First-principles data

* NbCoCu (Imma), +1.2% uniaxial strain along [001]: SevenNet-0 (machine-learned potential) E(ε) − E(0) 0.697 meV atom⁻¹, uniaxial stress σ (positive in tension) 1.379 GPa
* ordered NaTa₀.₅Nb₀.₅O₃ (R3), (0001) in-plane biaxial strain of +2%: r2SCAN E(ε) − E(0) 7.221 meV atom⁻¹, half-trace of the in-plane stress tensor (compression negative) 4.915 GPa
* ordered W₀.₅Mo₀.₅S₂ (P6̄m2), +3.6% axial strain along [0001] at fixed cross-section: GFN1-xTB (tight binding) (remark: doubtful: it relaxed to a cell whose proportions differ from the given one's by over 8%) E(ε) − E(0) 4.757 meV atom⁻¹, uniaxial stress σ (positive in tension) 2.176 GPa
* ordered In₀.₇₅Ga₀.₂₅P (Cm), -1% strain applied along the [001] axis: r2SCAN E(ε) − E(0) 0.847 meV atom⁻¹, uniaxial stress σ (positive in tension) -1.046 GPa
* HfSnS₂Se₂, atomically thin sheet, isotropic in-plane strain of -1.5%: PET-OMat-S (machine-learned potential) E(ε) − E(0) 4.436 meV atom⁻¹, mean normal membrane stress (tension positive) -1.201 N/m
* Ge2SiN4 (Cc), +2.25% shear strain between [010] and [001]: PET-OMat-S (machine-learned potential) E(ε) − E(0) 1.734 meV atom⁻¹, τ_shear 2.224 GPa
* Mo₂CuNiAl₈ (P4/mmm), (100) in-plane biaxial strain of -1.2%: EAM (force field) E(ε) − E(0) 0.163 meV atom⁻¹, half-trace of the in-plane stress tensor (compression negative) -0.153 GPa
* Ni₃Sb (P6₃/mmc), (0001) plane strained biaxially by +1.5%, remaining dimensions unchanged: PET-OMAD-S (machine-learned potential) E(ε) − E(0) 6.570 meV atom⁻¹, half-trace of the in-plane stress tensor (compression negative) 5.394 GPa
* TiRuO₄ (P2₁/c), shear strain of +2.25% between the [001] and [010] directions: MACE-MPA-0 (machine-learned potential) E(ε) − E(0) 1.579 meV atom⁻¹, τ_shear 2.243 GPa
* InGa2AlAs4 (R3m), -2% uniaxial strain along [0001]: PBE E(ε) − E(0) 3.581 meV atom⁻¹, uniaxial stress σ (positive in tension) -2.237 GPa
* CuPt-ordered InAlP2 (R3m), -3% biaxial strain in the (0001) plane: PBEsol+D3(BJ) E(ε) − E(0) 21.96 meV atom⁻¹, half-trace of the in-plane stress tensor (compression negative) -5.314 GPa
* LaNd₃Zr₄O₁₄ (R3̄m), (112̄0) in-plane biaxial strain of -3%: CHGNet 0.3.0 (machine-learned potential) E(ε) − E(0) 22.23 meV atom⁻¹, half-trace of the in-plane stress tensor (compression negative) -8.363 GPa
* MgZn₂O₃ (Imm2), -1.2% strain applied along the [001] axis: rigid-ion Morse (force field) E(ε) − E(0) 0.205 meV atom⁻¹, uniaxial stress σ (positive in tension) -0.439 GPa
* ordered InP₀.₄Sb₀.₆ (R3m), (112̄0) in-plane biaxial strain of -2.25%: PBEsol E(ε) − E(0) 9.188 meV atom⁻¹, half-trace of the in-plane stress tensor (compression negative) -2.137 GPa
* Tl₃AsSe₂S (Cm), -1.6% strain applied along the [001] axis: LDA E(ε) − E(0) 0.622 meV atom⁻¹, uniaxial stress σ (positive in tension) -0.475 GPa
* LiNbO3-type NiTiO₃, (0001) in-plane biaxial strain of +1%: PET-OMat-S (machine-learned potential) E(ε) − E(0) 2.170 meV atom⁻¹, half-trace of the in-plane stress tensor (compression negative) 3.246 GPa